Calculated properties

crystal, symmetry, case, theory, remark, specific surface energy [J/m²]
BaAu6Ge(11-20) slab, "R-3m, no. 166", slab thickness = 10.2 Å, TM, doubtful: it includes the strain energy of another functional's geometry, 0.97
In2AsSb, Pmc21, "(110) surface, 3.9 Å film", PBEsol, -, 0.39
TaRh3(0001) slab, "P6_3/mmc, no. 194", slab thickness = 8.8 Å, HISS, doubtful: it includes the strain energy of another functional's geometry, 2.74
SrCa2Zn2Ga2(11-20) slab, "R-3m, no. 166", slab thickness = 9.0 Å, r2SCAN, -, 0.90
Sc2ZrAl6(10-10) slab, "P6/mmm, no. 191", slab thickness = 6.6 Å, PET-MAD-S 1.6 (machine-learned potential), -, 1.34
D023 ZrAl3(100) slab, -, slab thickness = 8.0 Å, PBEsol, -, 1.87
CoPt3Cu3(11-20) slab, "R3m, no. 160", slab thickness = 6.6 Å, PBEsol, -, 2.11
KAg2VO4(100) slab, "I-42m, no. 121", slab thickness = 8.7 Å, HSE06, -, 0.33
Mg3BN3(110) slab, "P4/mmm, no. 123", slab thickness = 10.9 Å, r2SCAN, -, 0.82
SrRuIrGa2(100) slab, "I-4m2, no. 119", slab thickness = 12.7 Å, r2SCAN, -, 1.51
KLiS(100) slab, "P4/nmm, no. 129", slab thickness = 12.8 Å, LDA, doubtful: it includes the strain energy of another functional's geometry, 0.61
Sc5ZrRu6(001) slab, "Immm, no. 71", slab thickness = 20.2 Å, LDA, doubtful: it includes the strain energy of another functional's geometry, 2.31
Ta3Ru4Al(11-20) slab, "R-3m, no. 166", slab thickness = 4.4 Å, r²SCAN+rVV10, doubtful: it includes the strain energy of another functional's geometry, 2.67
NiAuSn4(001) slab, "P2_1/c, no. 14", slab thickness = 13.2 Å, rev-vdW-DF2, doubtful: it includes the strain energy of another functional's geometry, 0.49
TiPtNiZn(100) slab, "I-4m2, no. 119", slab thickness = 3.8 Å, HSE06, doubtful: it includes the strain energy of another functional's geometry, 2.00
Nb2TiMoC4(100) slab, "I-4m2, no. 119", slab thickness = 6.6 Å, r2SCAN, -, 1.52
Ir3Zn7, C2/m, "(100) surface, 20.0 Å film", r2SCAN, -, 1.83
MnIr2Co(100) slab, "I-4m2, no. 119", slab thickness = 7.3 Å, mBEEF, doubtful: it includes the strain energy of another functional's geometry, 2.32
Mg4Bi2N(100) slab, "I4/mmm, no. 139", slab thickness = 8.7 Å, PBEsol, -, 0.69
PbCd2SeTe2(010) slab, "Cm, no. 8", slab thickness = 9.0 Å, LDA, doubtful: it includes the strain energy of another functional's geometry, 0.31
Pb2SeTe(100) slab, "Pmn2_1, no. 31", slab thickness = 4.5 Å, HSE06, -, 0.17
PtTe5(100) slab, "P2/m, no. 10", slab thickness = 10.2 Å, r2SCAN, -, 0.25
Al2NP, R3m, "(11-20) surface, 5.2 Å film", MACE-MPA-0 (machine-learned potential), -, 0.83
CsTiSeS2(100) slab, "P-1, no. 2", slab thickness = 5.4 Å, AM05, doubtful: it includes the strain energy of another functional's geometry, 0.22